Computed values

Within r2SCAN + SOC, HoIrSi3 (I4mm) (remark: The undoped crystal's own electrons and holes change the coefficient by 10 μV/K or more up to 10²¹ per cm³ at 300 K, up to 10²¹ at 600 K and up to 10²¹ at 900 K, and the second set's often at heavier doping and lower temperature too. Those values hang on the overlap, and on giving electrons and holes the same relaxation time. In the DFT code and without spin-orbit coupling, HSE06 gives these bands no gap) is found to have an intrinsic electrical conductivity divided by the relaxation time at 300 K of 340 ×10¹⁸ per Ω m s, an intrinsic electrical conductivity divided by the relaxation time at 600 K of 350 ×10¹⁸ per Ω m s and an intrinsic electrical conductivity divided by the relaxation time at 900 K of 350 ×10¹⁸ per Ω m s.
NiAs-type TiAs was studied in DFT-r2SCAN, where its critical temperature for superconductivity with Coulomb parameter μ* = 0.10 equals 0.25 K and its critical temperature for superconductivity with Coulomb parameter μ* = 0.16 equals 0.00 K.
Within r2SCAN + SOC, hole transport in Ba2SrB2O6 (C2/m, #12) is found to have a maximum power factor per unit relaxation time (PF/τ) at 300 K of 11 ×10¹⁰ W/(m K² s), a maximum power factor per unit relaxation time (PF/τ) at 600 K of 21 ×10¹⁰ W/(m K² s) and a maximum power factor per unit relaxation time (PF/τ) at 900 K of 22 ×10¹⁰ W/(m K² s).
Electron carriers in orthorhombic Mo3Al2O12 was studied in r2SCAN + SOC (remark: The electrons are so heavy that they may hop rather than move in bands, which the calculation assumes), where its absolute Seebeck coefficient S(T = 600 K) at doping level N = 1e+18 cm⁻³ equals -815 μV/K, its absolute Seebeck coefficient S(T = 600 K) at doping level N = 1e+19 cm⁻³ equals -616 μV/K, its absolute Seebeck coefficient S(T = 600 K) at doping level N = 1e+20 cm⁻³ equals -418 μV/K and its absolute Seebeck coefficient S(T = 600 K) at doping level N = 1e+21 cm⁻³ equals -221 μV/K.
Electron carriers in Ge2O3 (R-3, #148) was studied in HSE06 + SOC, where its maximum power factor per unit relaxation time (PF/τ) at 300 K equals 25 ×10¹⁰ W/(m K² s), its maximum power factor per unit relaxation time (PF/τ) at 600 K equals 46 ×10¹⁰ W/(m K² s) and its maximum power factor per unit relaxation time (PF/τ) at 900 K equals 61 ×10¹⁰ W/(m K² s).
ordered Hf0.5Zr0.5O2 (P2_1/c, #14) (temperature: 300 K) was studied in DFT-r2SCAN, where its percentage ratio of third-order to harmonic forces under classical thermal sampling equals 14, its 100 × τ_4ph⁻¹/τ_total⁻¹ for heat-carrying modes equals 6 and its 100 × κ_C/(κ_P + κ_C) equals 3.
Within DFT-r2SCAN, RuBi2CaO8 (P2/m, #10) (remark: without LO-TO splitting) is found to have a highest optical phonon frequency at Γ of 641 cm-1.
Within r2SCAN + SOC, hole transport in ordered Hg0.75Zn0.25S (P-43m, #215) (remark: The undoped crystal's own electrons and holes change the coefficient by 10 μV/K or more up to 10¹⁹ per cm³ at 600 K and up to 10¹⁹ at 900 K, and the second set's often at heavier doping and lower temperature too. Those values, of which some even have their sign reversed, hang on the gap, and on giving electrons and holes the same relaxation time. r2SCAN usually makes a gap too narrow. HSE06 gives these bands a gap of 1.04 eV) is found to have an absolute Seebeck coefficient S(T = 900 K) at doping level N = 1e+18 cm⁻³ of -125 μV/K, an absolute Seebeck coefficient S(T = 900 K) at doping level N = 1e+19 cm⁻³ of 248 μV/K, an absolute Seebeck coefficient S(T = 900 K) at doping level N = 1e+20 cm⁻³ of 345 μV/K and an absolute Seebeck coefficient S(T = 900 K) at doping level N = 1e+21 cm⁻³ of 164 μV/K.
NiKPO4 (Pna2_1, #33) was studied in r2SCAN+U and HSE06, where its elastic constant C44 equals 41.8 GPa, its elastic constant C55 equals 25.2 GPa and its elastic constant C66 equals 31.9 GPa.
Within DFT-r2SCAN, BeZnSe2 (Cm, #8) (remark: signs depend on the cell's orientation) is found to have a d11 (SHG) of 10.9 pm/V, a d32 (SHG) of -8.76 pm/V, a d13 (SHG) of -6.92 pm/V, a d33 (SHG) of 6.21 pm/V, a d31 (SHG) of 4.73 pm/V and a d12 (SHG) of -4.43 pm/V.
Within r2SCAN + SOC, hole transport in wurtz-stannite HgCu2SiSe4 (remark: The undoped crystal's own electrons and holes change the coefficient by 10 μV/K or more up to 10¹⁹ per cm³ at 600 K and up to 10²⁰ at 900 K, and the second set's often at heavier doping and lower temperature too. Those values, of which some even have their sign reversed, hang on the gap, and on giving electrons and holes the same relaxation time. r2SCAN usually makes a gap too narrow. HSE06 gives these bands a gap of 1.01 eV) is found to have a maximum power factor per unit relaxation time (PF/τ) for Seebeck magnitudes ≥ 100 μV/K at 300 K of 8.4 ×10¹⁰ W/(m K² s).
Ca3C3Se (P-6m2, #187) (temperature: 300 K) was studied in DFT-r2SCAN, where its percentage ratio of third-order to harmonic forces under classical thermal sampling equals 17, its 100 × τ_4ph⁻¹/τ_total⁻¹ for heat-carrying modes equals 15 and its 100 × κ_C/(κ_P + κ_C) equals 15.
BaBe2B2O6 (Fddd, #70) (temperature: 300 K) was studied in DFT-r2SCAN, where its median speed of heat-carrying phonons along the lowest-κ direction equals 2.2 km/s and its median relaxation time of heat-carrying phonons along the lowest-κ direction equals 4.0 ps.
Electron carriers in PbSe2 (I4/mcm, #140) was studied in r2SCAN + SOC (remark: The undoped crystal's own electrons and holes change the coefficient by 10 μV/K or more up to 10¹⁹ per cm³ at 300 K, up to 10²⁰ at 600 K and up to 10²⁰ at 900 K, and the second set's often at heavier doping and lower temperature too. Those values hang on the overlap, and on giving electrons and holes the same relaxation time. r2SCAN can close a real gap. HSE06 gives these bands no gap), where its absolute Seebeck coefficient S(T = 600 K) at doping level N = 1e+18 cm⁻³ equals -25 μV/K, its absolute Seebeck coefficient S(T = 600 K) at doping level N = 1e+19 cm⁻³ equals -33 μV/K, its absolute Seebeck coefficient S(T = 600 K) at doping level N = 1e+20 cm⁻³ equals -68 μV/K and its absolute Seebeck coefficient S(T = 600 K) at doping level N = 1e+21 cm⁻³ equals -34 μV/K.
Cr4MnMgSe8 (F-43m, #216) (temperature: 300 K) was studied in DFT-r2SCAN, where its phonon frequency below which 50% of the heat is carried for a grain size of 100 nm equals 59 cm-1 and its phonon frequency below which 90% of the heat is carried for a grain size of 100 nm equals 124 cm-1.
Within r2SCAN+rVV10 and r2SCAN, AuLaBaSeS2 (Cmcm, #63) is found to have an electron Fröhlich coupling constant of 2.13, a polaron binding energy E_pol (electron) of 52 meV, an electron polaron mass of 1.2 m0, a Fröhlich polaron coupling constant for holes of 2.16, a hole polaron stabilization energy of 52 meV and a m* (hole polaron) of 1.2 m0.
Within HSE06 + SOC, AuCsTe (Pmma, #51) is found to have a Seebeck coefficient along a at zero doping and T = 900 K of -647 μV/K, a Seebeck coefficient along b at zero doping and T = 900 K of -122 μV/K and a thermopower S (undoped, c direction, 900 K) of -716 μV/K.
K3GaO3 (C2/m) (at 300 K) was studied in DFT-r2SCAN, where its lattice thermal conductivity along the a axis within a single 100 nm grain equals 1.6 W/mK, its single-grain lattice thermal conductivity κ_l (b axis, 100 nm grain) equals 1.0 W/mK and its κ_L along c in a single 100 nm grain equals 1.1 W/mK.
Within DFT-r2SCAN, GaMgON (Pca2_1, #29) is found to have a static dielectric constant of 7.8.
PtZn2O4 (Imma, #74) was studied in DFT-r2SCAN (remark: without LO-TO splitting), where its highest optical phonon frequency at Γ equals 632 cm-1.
RhLi3H4 (Cmcm, #63) was studied in DFT-r2SCAN, where its √⟨u_a²⟩ of H at 298 K equals 0.206 angstrom, its RMS atomic displacement (H, b axis, 298 K) equals 0.155 angstrom and its rms thermal displacement of H atoms parallel to c at 298 K equals 0.159 angstrom.
Ca3BiAs (Pmmn) was studied in DFT-HSE06, where its electronic dielectric constant equals 9.00, its real part of the refractive index equals 3.00, its birefringence Δn equals 0.094, its sub-gap reflectivity R equals 0.250 and its electronic polarisability equals 26.3 Å³ per formula unit.
Within DFT-r2SCAN, NbP (I41md) is found to have an rms vibrational amplitude of niobium along a single axis at T = 298 K of 0.050 angstrom and an rms vibrational amplitude of phosphorus along a single axis at T = 298 K of 0.058 angstrom.
Within HSE06 + SOC, electron carriers in YbCsBr3 (Pm-3m, #221) is found to have a maximum power factor per unit relaxation time (PF/τ) at 300 K of 2.4 ×10¹⁰ W/(m K² s), a maximum power factor per unit relaxation time (PF/τ) at 600 K of 7.7 ×10¹⁰ W/(m K² s) and a maximum power factor per unit relaxation time (PF/τ) at 900 K of 21 ×10¹⁰ W/(m K² s).